We ran ωB97X-D3(BJ) on gaseous SnMe2(OH)2⁻ (doublet, anion of: dihydroxodimethyltin) and found that its shortest central atom–ligand distance d(Sn–C) is 2.159 angstrom, its max. central atom-ligand distance d(Sn-C) is 2.172 angstrom, its distance from the tin centre to a ligand oxygen atom is 2.122 angstrom, its angle between two Sn–C bonds is 103 deg, its smallest C–Sn–O bond angle is 94 deg and its largest C–Sn–O bond angle is 98 deg.

When gaseous SnMe2(CF3) (name: dimethyl(trifluoromethyl)tin) is calculated with ωB97X-D3(BJ), the shortest central atom–ligand distance d(Sn–C) is 2.142 angstrom, the max. central atom-ligand distance d(Sn-C) is 2.220 angstrom, the smallest C–Sn–C bond angle is 103 deg and the θ_max(C–Sn–C) is 111 deg.